DFT results

fluorine on the nitrogen site in an amorphous HfO<sub>2</sub>/amorphous SiO<sub>2</sub> stack between TiN(001) electrodes with 1.7 excess oxygen atoms per nm², in the electrode's outer plane at interface 1 (with the amorphous HfO2), at a site bonded to 5 Ti, 8.6×10¹³ per cm² by DFT (r2SCAN) (remark: one site in one model; only its sign was checked against measurements) => shift in electron barrier height (positive if the EWF increases) -0.09 eV
Zr site occupied by La in a stack of amorphous ZrO<sub>2</sub> between two TiN(001) contacts with an extra 5.2 O per nm², mixed N/O site (1 N, 6 O), 2.7 Å from the electrode's outermost plane at interface 1, 8.6×10¹³ cm⁻² by DFT-PBEsol (remark: one site in one model; only its sign was checked against measurements) => shift in electron barrier height (positive if the EWF increases) 0.07 eV
Y replacing Hf in the TiN(001)/m-HfO<sub>2</sub>(010)/TiN(001) stack with 3.7 additional O per square nanometre, 2.8 Å from the electrode's outermost atomic layer at interface 1, bonded to 6 O, 9.4×10¹³ cm⁻² by LAK (remark: one site in one model; only its sign was checked against measurements) => shift in electron barrier height (positive if the EWF increases) 0.23 eV
Si on Mo's site in a stack of monoclinic HfO2(010) between Mo(110) electrodes, electrode termination layer at interface 1, bonded to 10 Mo and 1 O atoms, sheet density 9.4×10¹³/cm² by LAK (remark: one site in one model; only its sign was checked against measurements) => shift in electron barrier height (positive if the EWF increases) 0.02 eV